Simulation summary

1. copper zinc oxide (CuZnO2) [P-4m2, tetragonal], external pressure of 4 GPa: PBE density of states within about 0.2 eV of the Fermi energy 0.878 states/eV per atom, average Fermi velocity 1.686 10⁵ m/s
2. tungsten rhenium sulfide (WReS4) [P-6m2, hexagonal]: r²SCAN+rVV10 density of states within about 0.2 eV of the Fermi energy 0.565 states/eV per atom
3. Ga2PSb [P3m1, trigonal], in the Al2PSb lattice: PBEsol density of states within about 0.2 eV of the Fermi energy 0.057 states/eV per atom
4. V6GeSi [Pm-3], -1% uniaxial strain along [001]: PBE density of states within about 0.2 eV of the Fermi energy 1.402 states/eV per atom, energy difference ΔE with respect to the unstrained lattice 0.655 meV atom⁻¹, σ_uniaxial (tensile > 0) -1.935 GPa
5. Ge2Al2Se5 [P-3m1]: rVV10 density of states within about 0.2 eV of the Fermi energy 0.030 states/eV per atom
6. Au [Fm-3m, cubic]: LDA (VWN) density of states within about 0.2 eV of the Fermi energy 0.286 states/eV per atom, average Fermi velocity 13.31 10⁵ m/s
7. Ta-Nb-Ru compound Ta2NbRu3 [P4/mmm, tetragonal], applied [100]–[001] shear of +2.25%: revPBE density of states within about 0.2 eV of the Fermi energy 0.744 states/eV per atom
8. manganese tantalum carbide (MnTaC2) [Amm2, orthorhombic], in the MnVC2 lattice: r2SCAN density of states within about 0.2 eV of the Fermi energy 0.311 states/eV per atom, average Fermi velocity 5.058 10⁵ m/s, spin polarization near EF -16.78 %, maximum site-projected spin moment 0.930 Bohr magnetons
9. ZrTi3Si3Ge [Pm, monoclinic], -1.5% biaxial strain parallel to (001): PBE density of states within about 0.2 eV of the Fermi energy 0.316 states/eV per atom, energy difference ΔE with respect to the unstrained lattice 6.003 meV atom⁻¹, mean biaxial stress (tension positive) -3.957 GPa
10. copper zinc germanide (Cu6ZnGe) [P-6m2, hexagonal], uniaxial strain ∥ [0001]: -1%: PBEsol density of states within about 0.2 eV of the Fermi energy 0.307 states/eV per atom, energy difference ΔE with respect to the unstrained lattice 0.904 meV atom⁻¹, σ_uniaxial (tensile > 0) -2.210 GPa
11. ReWS2Se2 [P3m1, trigonal]: PBE+D3(BJ) density of states within about 0.2 eV of the Fermi energy 0.492 states/eV per atom
12. IrPtGeSi [Pm, monoclinic]: PBE density of states within about 0.2 eV of the Fermi energy 0.148 states/eV per atom